gas-phase reaction GaMe2(O2CH) → GaMe2 + O2CH / CCSD(T)//PBE0-D3(BJ) (remark: not checked against measurements; a large T1 diagnostic; the program warned about an electronic state) / bond strength as the dissociation enthalpy at T = 298 K: 504.8 kJ/mol
gas-phase reaction SiCl3(O2CH) → SiCl3 + O2CH / CCSD(T)//PBE0-D3(BJ) (remark: not checked against measurements; a large T1 diagnostic; the program warned about an electronic state) / bond strength as the dissociation enthalpy at T = 298 K: 496.7 kJ/mol
gas-phase reaction Ti(NMe2)3(OAc) → Ti(NMe2)3 + OAc / CCSD(T)//PBE0-D3(BJ) (remark: not checked against measurements; the program warned about an electronic state) / bond strength as the dissociation enthalpy at T = 298 K: 507.0 kJ/mol